Simulation summary

Within PET-OMAD-S (machine-learned potential), SiC (silicon carbide) (space group P63/mmc, hexagonal) is found to have an E − EZB of 727.1 meV atom⁻¹.